Computed values

Formula  Space group  System  Method  Remark  Result
Mg3CdTe4  P-43m  Fe on Cd's site, an ordered alloy  DD-RSH-CAM  this method missed its lab check on levels  full width at half maximum of the emission band at 300 K for electron capture at charge +1 0.30 eV
α-beryllium monoxide  -  interstitial Fe  r2SCAN meta-GGA  -  d_min(Fe–O), q = +4 1.79 angstrom; d_min(Fe–O), q = +1 1.90 angstrom; d_min(Fe–Be), q = 0 1.92 angstrom; d_min(Fe–Be), q = -2 1.79 angstrom; d_min(Fe–O), q = -4 1.87 angstrom